C40 TaSi2 [P6422], (0001) surface, 6.6 Å film by GGA-PBE => E_vac − EF 4.18 eV [experiment: TaSi2 (P6222): work function 4.71 eV (298 K)]